We ran PBEsol on sodium cobalt oxide (space group Pmmn) (remark: doubtful) and found that its net magnetic moment μ is 0.2 Bohr magnetons per atom.
When Sr₂CrSnO₆ (space group Fm3̄m) is calculated with r2SCAN+rVV10, the net magnetic moment μ is 0.2 Bohr magnetons per atom.